{"formula": "TiLiO2", "sg": "Fddd, #70", "xc": "r2SCAN+U", "calculated density [g/cc]": 3.95, "E_compound − E_competing phases [meV atom⁻¹]": 7, "measured": "TiLiO2 (Fm-3m): density 3.8 g/cm³ (powder, cubic, disordered Li and Ti)"}
{"formula": "Ru2TiSc", "sg": "P4/mmm, #123", "xc": "PBEsol", "calculated density [g/cc]": 8.18, "E_compound − E_competing phases [meV atom⁻¹]": -5, "DOS at EF [per eV per atom]": 0.46}
{"formula": "Ba4PdAs2", "sg": "Cc", "xc": "r2SCAN+rVV10", "calculated density [g/cc]": 5.60, "E_compound − E_competing phases [meV atom⁻¹]": 11, "E_coh per atom [eV/atom]": 3.90}
{"formula": "Ti2Zr5Hf2O9", "sg": "P31m, #157", "xc": "r2SCAN+U", "calculated density [g/cc]": 7.92, "DOS at EF [per eV per atom]": 0.008}
{"formula": "MnReTa2", "sg": "Fm-3m, #225", "xc": "r2SCAN+rVV10", "calculated density [g/cc]": 16.51, "E_compound − E_competing phases [meV atom⁻¹]": 28, "E_coh per atom [eV/atom]": 7.34, "DOS at EF [per eV per atom]": 0.22}
{"formula": "Nb3TiO6", "sg": "R-3, #148", "xc": "r2SCAN", "calculated density [g/cc]": 5.37, "E_compound − E_competing phases [meV atom⁻¹]": -53, "E_coh per atom [eV/atom]": 6.87}
{"formula": "NiSr3O4", "sg": "Pmmm, #47", "xc": "r2SCAN+rVV10", "calculated density [g/cc]": 5.45, "E_coh per atom [eV/atom]": 5.37}
{"formula": "AlGaAg", "sg": "F-43m, #216", "xc": "r2SCAN", "calculated density [g/cc]": 6.09, "E_compound − E_competing phases [meV atom⁻¹]": 77, "E_coh per atom [eV/atom]": 3.05, "DOS at EF [per eV per atom]": 0.30}